Calculated properties

DFT-r2SCAN gives FeCo3Pd intermetallic [P-1, #2] a density of states within about 0.4 eV of the Fermi level of 0.795 states/eV per atom, a spin polarisation near the Fermi level of -68.58 % and a largest spin moment on one atom of 2.970 μB. rev-vdW-DF2 predicts that 1T''-VTe2 [C2/m] has a density of states within about 0.4 eV of the Fermi level of 0.674 states/eV per atom. DFT-PBEsol gives the nickel cobalt silicide NiCoSi4 [R-3m, #166] a density of states within about 0.4 eV of the Fermi level of 0.205 states/eV per atom. N12 predicts that Co2Ru4Ni6Cu3 [C2/m] (-0.75% uniaxial strain along [010]) has a density of states within about 0.4 eV of the Fermi level of 1.241 states/eV per atom, a spin polarisation near the Fermi level of -6.52 % and a largest spin moment on one atom of 0.600 μB. r2SCAN+SOC gives the zirconium titanium platinum silicide Zr2TiPt4Si4 [Immm, #71] a density of states within about 0.4 eV of the Fermi level of 0.341 states/eV per atom. LAK predicts that WCu3Al2 intermetallic [P6_3/mmc, #194] has a density of states within about 0.4 eV of the Fermi level of 0.364 states/eV per atom. DFT (LDA) predicts that ReMo3S7Se [P3m1, #156] has a density of states within about 0.4 eV of the Fermi level of 0.363 states/eV per atom, a spin polarisation near the Fermi level of 6.46 % and a largest spin moment on one atom of 0.323 μB. DFT (LDA) gives ScGeTe4 [Cmc2_1, #36] (at 3 GPa) a density of states within about 0.4 eV of the Fermi level of 0.408 states/eV per atom.